Crystal  Symmetry  System  Method  Result
calcium metavanadate (CaV₂O₆)  C2/m  Cr_V, 8.33% Cr  DFT-PBEsol  net spin magnetic moment per cell 1 Bohr magnetons; maximum local spin moment 0.737 Bohr magnetons
TiIrGe  Pnma  (001) surface, 7.3 Å film  DFT-HSE06  vacuum work function 4.2 eV